Calculated properties

We ran r2SCAN meta-GGA on triclinic CuAg<sub>3</sub>Zn<sub>2</sub>Si<sub>2</sub>S<sub>8</sub> in P1 and found that its harmonic mean of the directional hole effective masses is 0.905 m_0 and its mixing enthalpy with respect to Pmn21 Cu<sub>2</sub>ZnSiS<sub>4</sub> and Pmn21 Ag<sub>2</sub>ZnSiS<sub>4</sub> is 10.64 meV/atom.

When orthorhombic Lu<sub>2</sub>SnGeO<sub>7</sub> in Imma is calculated with r2SCAN meta-GGA, the harmonic mean of the directional hole effective masses is 1.876 m_0, the median energy of optical transitions is 9.967 eV and the mixing enthalpy with respect to Fd-3m Lu<sub>2</sub>Sn<sub>2</sub>O<sub>7</sub> and Fd-3m Lu<sub>2</sub>Ge<sub>2</sub>O<sub>7</sub> is 4.191 meV/atom.

We ran DFT (PBEsol) on hexagonal Li<sub>2</sub>Ba<sub>2</sub>SbBi in P-6m2 and found that its harmonic mean of the directional hole effective masses is 0.149 m_0, its isotropic shear modulus μ (Hill approximation) is 24.05 GPa, its modulus of elasticity (Hill average) is 57.45 GPa, its single-crystal elastic constant C11 is 69.46 GPa and its single-crystal elastic constant C12 is 12.85 GPa.

When trigonal LaCu<sub>2</sub>InO<sub>4</sub> in P-3m1 is calculated with r2SCAN+rVV10 (remark: doubtful), the harmonic mean of the directional hole effective masses is 3.619 m_0.

We ran r2SCAN+D3(BJ)-ATM+SOC on rhombohedral CaMgSbI in R-3m and found that its harmonic mean of the directional hole effective masses is 0.399 m_0.

We ran r2SCAN+D3(BJ) on a two-dimensional structure of monoclinic BiSeI in P2<sub>1</sub>/m (3-layer) and found that its harmonic mean of the directional hole effective masses is 1.975 m_0.

We ran DFT (PBEsol) on monoclinic SnBiAs<sub>3</sub>S<sub>7</sub> in Cm and found that its harmonic mean of the directional hole effective masses is 1.137 m_0.

We ran DFT-LDA on monoclinic ordered SnS<sub>1.6</sub>Se<sub>0.4</sub> in C2/m (remark: doubtful) and found that its harmonic mean of the directional hole effective masses is 0.620 m_0.

When monoclinic ordered In<sub>0.2</sub>Al<sub>0.8</sub>As<sub>0.4</sub>Sb<sub>0.6</sub> in Cm is calculated with r2SCAN meta-GGA, the harmonic mean of the directional hole effective masses is 0.207 m_0.

When trigonal Sn<sub>3</sub>S<sub>5</sub>Se in P31m is calculated with DFT-LDA, the harmonic mean of the directional hole effective masses is 0.512 m_0.

When SnSiBi2Te6 in P31m is calculated with DFT-LDA (remark: doubtful: the gap is so narrow that the bands may be inverted), the harmonic mean of the directional hole effective masses is 0.216 m_0.

When trigonal CaGeSeO<sub>6</sub> in P312 is calculated with rVV10 (remark: doubtful), the harmonic mean of the directional hole effective masses is 4.202 m_0.

When tetragonal MgGa<sub>2</sub>Te<sub>4</sub> in I-42m is calculated with optB86b-vdW (remark: doubtful), the harmonic mean of the directional hole effective masses is 0.240 m_0.

We ran DFT (PBEsol) on triclinic RbSnTe<sub>2</sub>S in P-1 and found that its harmonic mean of the directional hole effective masses is 0.386 m_0, its isotropic shear modulus μ (Hill approximation) is 6.45 GPa, its modulus of elasticity (Hill average) is 16.96 GPa, its Hill-averaged Poisson ratio is 0.315 and its longitudinal wave speed c<sub>L</sub> in a polycrystal is 2.251 km/s.

When monoclinic ordered Cs<sub>2</sub>PdTe<sub>0.5</sub>Se<sub>1.5</sub> in Pm is calculated with DFT (PBEsol), the harmonic mean of the directional hole effective masses is 0.824 m_0, the isotropic shear modulus μ (Hill approximation) is 10.54 GPa, the modulus of elasticity (Hill average) is 27.84 GPa, the Γ-point frequency of the computational cell's topmost phonon branch is 225.2 1/cm, the Hill-averaged Poisson ratio is 0.321 and the longitudinal wave speed c<sub>L</sub> in a polycrystal is 2.663 km/s.

When monoclinic InSbTe<sub>2</sub>S in Cm is calculated with HSE06+D3(BJ) (remark: doubtful: the gap is so narrow that the bands may be inverted), the harmonic mean of the directional hole effective masses is 0.472 m_0.

We ran rVV10 on a two-dimensional structure of rhombohedral Y<sub>2</sub>CI<sub>2</sub> in R-3m (2-layer) and found that its harmonic mean of the directional hole effective masses is 0.360 m_0.

When In3P2As in P63mc is calculated with mBEEF, the harmonic mean of the directional hole effective masses is 0.147 m_0.

We ran TASK on Be2CuGaSe4 in I-42m and found that its harmonic mean of the directional hole effective masses is 0.501 m_0.

We ran r2SCAN+D3(BJ) on a two-dimensional structure of orthorhombic GaSF in Pnnm (4-layer) and found that its harmonic mean of the directional hole effective masses is 5.539 m_0.

We ran r2SCAN+D3(BJ) on PbZnTe2 in P3m1 and found that its harmonic mean of the directional hole effective masses is 0.233 m_0.

When monoclinic ordered HMg<sub>0.5</sub>Hg<sub>0.5</sub>OF in Pm is calculated with PBEsol+D3, the harmonic mean of the directional hole effective masses is 2.058 m_0.

We ran AM05 on tetragonal KHI<sub>2</sub> in I4/mcm and found that its harmonic mean of the directional hole effective masses is 0.787 m_0, its isotropic shear modulus μ (Hill approximation) is 4.07 GPa, its modulus of elasticity (Hill average) is 10.38 GPa, its single-crystal elastic constant C11 is 15.28 GPa, its single-crystal elastic constant C12 is 9.64 GPa and its single-crystal elastic constant C13 is 3.16 GPa.

We ran HLE17 on tetragonal Cd<sub>4</sub>AsSe<sub>2</sub>I in I-4 (remark: doubtful) and found that its harmonic mean of the directional hole effective masses is 1.187 m_0.